First-principles data

PBE gives a (110) film of CoAl (cobalt aluminide) (≈8 Å thick, Al → B substitution at the outermost Al sites) a work function φ of 4.67 eV.

LDA predicts that the (010) surface of TiTaWMo [Cmm2] (9.1 Å film) has a work function φ of 4.94 eV.